Computed values

| Compound | Case | Theory | Remark | Residual outward E_trans of escaped ZnF (est., E_recoil = 8.314 eV) [eV] | Residual outward E_trans of escaped ZnF (est., E_recoil = 9.067 eV) [eV] |
|---|---|---|---|---|---|
| originally bare wurtzite ZnO(10-10) on which O has been replaced by 2 F at 0.7 per nm² | recoil ejection of ZnF from the surface, outward normal kick, whole ZnF moiety with shared ligands, anchored by 2 Zn-O, 1 Zn-F and 1 F-Zn bonds, Zn 1.36 Å below the highest atom, 1.34 nm² cell, 0 K | r²SCAN molecular dynamics | not checked against measurements | 0.48 | 1.29 |